First-principles data

Pt15AgB16 (Cm, no. 8) was studied in LDA, where its ΔEf equals -0.14 eV per atom.

Within HSE06+D3, Li2ZnSiTe4 (I-42m, no. 121) is found to have a calculated minimum direct energy gap of 1.97 eV, a bandgap calculated with spin–orbit coupling (SOC) of 1.64 eV, a crystal density of 4.77 g/cm^3 and an energy above the lowest-energy combination of other phases of 37 meV per atom.